1. pristine W(110) compared with an amorphous Si3N4 surface carrying 4.3 NH2 and 4.3 NH groups per nm², initial uptake of bis(tert-butylimido)bis(dimethylamido)molybdenum after the inhibitor acetic acid (100 Pa; a full layer wherever it stays), precursor at 10 Pa: transition-state theory on rev-vdW-DF2//r2SCAN+rVV10 (no better than guessing on published processes) (remark: this method missed its lab check on sticking probabilities; first steps on ideal surfaces, not a film's selectivity; one patch of a glass that a learned potential made; the slab has a lower form; this approach missed its lab check on selectivity; uptake on Si3N4 is rough; uptake on W(110) is rough) log10 uptake rate on W(110) minus log10 uptake rate on Si3N4 at 150 °C -63.5, log10 uptake rate on W(110) minus log10 uptake rate on Si3N4 at 250 °C -51.7, log10 uptake rate on W(110) minus log10 uptake rate on Si3N4 at 350 °C -43.6